- glassy In₂O₃, O atom (bonded to 4 In; 3.87 Å from the defect) at interstitial H (charge +1; as a hydroxyl; nearest metals In at 2.4 Å, In at 2.7 Å, In at 2.7 Å, In at 2.8 Å and In at 2.8 Å): HSE06 on r²SCAN geometries (remark: such values missed their lab check; a learned potential made the glass) quadrupole coupling C_Q of ¹⁷O 3.47 MHz
- amorphous In-Ga-O with In:Ga = 2:1, O atom (bonded to 1 In and 2 Ga; 3.88 Å from the defect) at interstitial H (charge -1; as a hydroxyl; nearest metals Ga at 2.3 Å, Ga at 2.4 Å, In at 2.6 Å, In at 2.8 Å and Ga at 3.0 Å): LAK on r²SCAN geometries (remark: such values missed their lab check; a learned potential made the glass; it may ionize in a larger cell; metals trap two of the electrons, and in HSE06 such forms are almost never as stable as charge +1; includes a lasting rearrangement of the glass) quadrupole coupling C_Q of ¹⁷O 4.41 MHz
- non-crystalline In–Ga–Zn oxide with [In]:[Ga]:[Zn] = 2:1:2, O atom (bonded to 2 In and 1 Zn; 2.03 Å from the defect) at interstitial H (charge -1; as a hydroxyl; nearest metals Zn at 2.4 Å, In at 2.5 Å, Zn at 2.7 Å, In at 2.9 Å and In at 3.0 Å): HSE06 on r²SCAN geometries (remark: such values missed their lab check; a learned potential made the glass; it may ionize in a larger cell; metals trap two of the electrons, and in HSE06 such forms are almost never as stable as charge +1) quadrupole coupling C_Q of ¹⁷O 5.51 MHz
- amorphous Ga-Zn oxide (Ga:Zn = 1:1), O atom (bonded to 2 Ga and 1 Zn; 3.25 Å from the defect) at an O vacancy holding one H (charge +1; as H on metal; the missing O was bonded to 1 Ga and 3 Zn; nearest metals Zn at 1.9 Å, Zn at 1.9 Å, Ga at 2.0 Å, Zn at 2.4 Å and Zn at 3.7 Å): HSE06 on r²SCAN geometries (remark: such values missed their lab check; a learned potential made the glass; the sign means little, as η is near 1) quadrupole coupling C_Q of ¹⁷O 4.54 MHz
- amorphous In-Zn oxide (In:Zn = 1:3), O atom (bonded to 3 In and 1 Zn at 2.03 to 2.27 Å), defect-free, quenched sample 5: HSE06 on r²SCAN geometries (remark: such values missed their lab check; a learned potential made the glass) quadrupole coupling C_Q of ¹⁷O 1.75 MHz
- amorphous In-Zn-O with In:Zn = 5:1, O atom (bonded to 3 In at 2.07 to 2.14 Å), defect-free quenched configuration #5: DFT (r2SCAN) (remark: such values missed their lab check; a learned potential made the glass) quadrupole coupling C_Q of ¹⁷O 3.97 MHz, field-gradient asymmetry η 0.49
- non-crystalline In–Ga–Zn oxide with [In]:[Ga]:[Zn] = 1:2:1, O atom (bonded to 1 In, 1 Ga and 1 Zn; 2.95 Å from the defect) at interstitial H (charge -1; as a hydroxyl; nearest metals Zn at 2.5 Å, Ga at 2.5 Å, Ga at 2.6 Å, Zn at 2.9 Å and Ga at 3.1 Å): LAK on r²SCAN geometries (remark: such values missed their lab check; a learned potential made the glass; it may ionize in a larger cell; metals trap two of the electrons, and in HSE06 such forms are almost never as stable as charge +1; includes a lasting rearrangement of the glass) quadrupole coupling C_Q of ¹⁷O -5.19 MHz
- amorphous In-Ga-O with In:Ga = 1:2, O atom (bonded to 1 In and 3 Ga at 1.87 to 2.31 Å), defect-free quenched configuration #3: HSE06 on r²SCAN geometries (remark: such values missed their lab check; a learned potential made the glass) quadrupole coupling C_Q of ¹⁷O -3.24 MHz
- amorphous In-Ga oxide (In:Ga = 1:5), O atom (bonded to 4 Ga at 1.86 to 2.30 Å), defect-free, quenched sample 4: DFT (r2SCAN) (remark: such values missed their lab check; a learned potential made the glass) quadrupole coupling C_Q of ¹⁷O -3.13 MHz, field-gradient asymmetry η 0.63
- non-crystalline In–Ga–Zn oxide with [In]:[Ga]:[Zn] = 3:1:1, O atom (bonded to 2 In and 1 Zn at 1.89 to 2.13 Å), defect-free quenched configuration #6: DFT (r2SCAN) (remark: such values missed their lab check; a learned potential made the glass) quadrupole coupling C_Q of ¹⁷O 4.85 MHz, field-gradient asymmetry η 0.42
- non-crystalline In–Ga–Zn oxide with [In]:[Ga]:[Zn] = 1:3:2, O atom (of a hydroxyl; neighbours Ga at 1.95 Å (which has 4 O), Zn at 2.00 Å (5 O), Zn at 2.22 Å (4 O); H at 1.003 Å; 1.0 Å from the defect) at interstitial H (charge +1; as a hydroxyl; nearest metals Ga at 2.3 Å, Zn at 2.4 Å, Zn at 2.5 Å, Zn at 2.7 Å and Ga at 2.9 Å): LAK on r²SCAN geometries (remark: such values missed their lab check; a learned potential made the glass; includes a lasting rearrangement of the glass; the sign means little, as η is near 1) quadrupole coupling C_Q of ¹⁷O -3.77 MHz, field-gradient asymmetry η 0.78
- amorphous In-Zn oxide (In:Zn = 1:5), O atom (bonded to 2 In and 2 Zn; 3.25 Å from the defect) at interstitial H (charge -1; as H on metal; nearest metals Zn at 1.7 Å, In at 1.9 Å, Zn at 2.7 Å, Zn at 2.8 Å and Zn at 3.0 Å): HSE06 on r²SCAN geometries (remark: such values missed their lab check; a learned potential made the glass; usually not the lowest form at this charge; includes a lasting rearrangement of the glass) quadrupole coupling C_Q of ¹⁷O 3.02 MHz
- non-crystalline In–Ga–Zn oxide with [In]:[Ga]:[Zn] = 5:1:6, O atom (bonded to 1 In and 3 Zn; 2.37 Å from the defect) at an O vacancy with one H 2.1 Å away (charge -1; as H on metal; the missing O was bonded to 2 In and 2 Zn; the metals nearest to the vacant site are In at 1.4 Å, Zn at 2.2 Å, Zn at 2.6 Å, Zn at 2.7 Å and In at 2.7 Å): HSE06 on r²SCAN geometries (remark: such values missed their lab check; a learned potential made the glass; the structure isn't a minimum in HSE06; it may ionize in a larger cell; metals trap two of the electrons, and in HSE06 such forms are almost never as stable as charge +1; the sign means little, as η is near 1) quadrupole coupling C_Q of ¹⁷O -3.49 MHz
- amorphous Ga-Zn oxide (Ga:Zn = 2:1), O atom (bonded to 2 Ga and 1 Zn at 1.84 to 2.03 Å), defect-free, quenched sample 8: DFT (r2SCAN) (remark: such values missed their lab check; a learned potential made the glass) quadrupole coupling C_Q of ¹⁷O 5.42 MHz, field-gradient asymmetry η 0.75
- non-crystalline In–Ga–Zn oxide with [In]:[Ga]:[Zn] = 3:2:1, O atom (bonded to 3 In and 1 Zn; 2.90 Å from the defect) at an O vacancy holding one H (charge +1; as H on metal; the missing O was bonded to 2 In, 1 Ga and 1 Zn; nearest metals Ga at 1.9 Å, Zn at 2.1 Å, In at 2.3 Å, In at 2.7 Å and In at 3.2 Å): DFT (r2SCAN) (remark: such values missed their lab check; a learned potential made the glass; the sign means little, as η is near 1) quadrupole coupling C_Q of ¹⁷O 2.06 MHz, field-gradient asymmetry η 0.98
- glassy InGaZnO₄, O atom (bonded to 1 In and 2 Ga; to 1 In and 3 Ga without the defect; 2.06 Å from the defect) at an O vacancy holding one H (charge -1; as H on metal; the missing O was bonded to 2 Ga and 1 Zn; nearest metals Ga at 1.4 Å, Zn at 1.9 Å, Ga at 2.3 Å, Ga at 3.0 Å and Zn at 3.4 Å): HSE06 on r²SCAN geometries (remark: such values missed their lab check; a learned potential made the glass; it may ionize in a larger cell; metals trap two of the electrons, and in HSE06 such forms are almost never as stable as charge +1) quadrupole coupling C_Q of ¹⁷O 2.15 MHz
- amorphous In-Zn-O with In:Zn = 1:2, O atom (bonded to 4 Zn; 3.27 Å from the defect) at interstitial H (charge -1; as a hydroxyl; nearest metals Zn at 2.4 Å, In at 2.5 Å, Zn at 2.6 Å, In at 2.7 Å and Zn at 2.7 Å): HSE06 on r²SCAN geometries (remark: such values missed their lab check; a learned potential made the glass; it may ionize in a larger cell; metals trap two of the electrons, and in HSE06 such forms are almost never as stable as charge +1; the sign means little, as η is near 1) quadrupole coupling C_Q of ¹⁷O -2.48 MHz
- non-crystalline In–Ga–Zn oxide with [In]:[Ga]:[Zn] = 2:1:3, O atom (bonded to 2 In and 2 Zn; 3.53 Å from the defect) at an O vacancy holding two H (charge +2; as one H on metal and a hydroxyl; the missing O was bonded to 3 In and 1 Zn; nearest metals In at 2.1 Å, In at 2.1 Å, Zn at 2.5 Å, In at 2.6 Å and Zn at 3.2 Å): HSE06 on r²SCAN geometries (remark: such values missed their lab check; a learned potential made the glass) quadrupole coupling C_Q of ¹⁷O 3.67 MHz
- amorphous In-Ga oxide (In:Ga = 3:1), O atom (bonded to 2 In and 1 Ga; 3.23 Å from the defect) at an O vacancy holding one H (charge -1; as H on metal; the missing O was bonded to 2 In and 2 Ga; nearest metals Ga at 1.8 Å, In at 2.3 Å, In at 2.6 Å, Ga at 3.4 Å and Ga at 3.5 Å): HSE06 on r²SCAN geometries (remark: such values missed their lab check; a learned potential made the glass; the structure isn't a minimum in HSE06; it may ionize in a larger cell; metals trap two of the electrons, and in HSE06 such forms are almost never as stable as charge +1; includes a lasting rearrangement of the glass) quadrupole coupling C_Q of ¹⁷O 6.66 MHz
- non-crystalline In–Ga–Zn oxide with [In]:[Ga]:[Zn] = 5:1:3, O atom (bonded to 3 In and 1 Zn; 3.86 Å from the defect) at an O vacancy holding two H (charge +2; as one H on metal and a hydroxyl; the missing O was bonded to 2 In, 1 Ga and 1 Zn; nearest metals In at 2.2 Å, Zn at 2.2 Å, In at 2.3 Å, Ga at 2.3 Å and In at 3.4 Å): LAK on r²SCAN geometries (remark: such values missed their lab check; a learned potential made the glass) quadrupole coupling C_Q of ¹⁷O -2.68 MHz
- amorphous Ga-Zn-O with Ga:Zn = 1:5, O atom (bonded to 4 Zn; 3.15 Å from the defect) at an O vacancy holding one H (charge -1; as H on metal; the missing O was bonded to 5 Zn; nearest metals Zn at 2.0 Å, Zn at 2.0 Å, Zn at 2.2 Å, Zn at 2.4 Å and Zn at 2.5 Å): HSE06 on r²SCAN geometries (remark: such values missed their lab check; a learned potential made the glass; it may ionize in a larger cell; metals trap two of the electrons, and in HSE06 such forms are almost never as stable as charge +1) quadrupole coupling C_Q of ¹⁷O -3.48 MHz
- non-crystalline In–Ga–Zn oxide with [In]:[Ga]:[Zn] = 4:1:1, O atom (bonded to 3 In and 1 Ga; 3.08 Å from the defect) at an O vacancy (charge 0; the missing O was bonded to 3 In; nearest metals In at 1.7 Å, In at 2.1 Å, In at 2.5 Å, In at 3.1 Å and In at 3.1 Å): DFT (r2SCAN) (remark: such values missed their lab check; a learned potential made the glass; it may ionize in a larger cell) quadrupole coupling C_Q of ¹⁷O -1.94 MHz, field-gradient asymmetry η 0.65
- non-crystalline In–Ga–Zn oxide with [In]:[Ga]:[Zn] = 1:4:1, O atom (neighbours Ga at 1.82 Å (which has 4 O), In at 2.17 Å (6 O), Ga at 2.24 Å (5 O); 3.92 Å from the defect) at an O vacancy (charge +2; the missing O was bonded to 2 Ga and 1 Zn; nearest metals Ga at 2.2 Å, Zn at 2.5 Å, Ga at 2.9 Å, Ga at 3.0 Å and Ga at 3.2 Å): DFT (r2SCAN) (remark: such values missed their lab check; a learned potential made the glass; includes a lasting rearrangement of the glass) quadrupole coupling C_Q of ¹⁷O 4.58 MHz, field-gradient asymmetry η 0.27
- amorphous In-Zn-O with In:Zn = 1:1, O atom (bonded to 1 In and 2 Zn; 2.76 Å from the defect) at interstitial H (charge -1; as H on metal; nearest metals In at 1.8 Å, In at 2.7 Å, Zn at 2.9 Å, In at 2.9 Å and Zn at 3.5 Å): LAK on r²SCAN geometries (remark: such values missed their lab check; a learned potential made the glass; the structure isn't a minimum in HSE06; usually not the lowest form at this charge) quadrupole coupling C_Q of ¹⁷O 3.55 MHz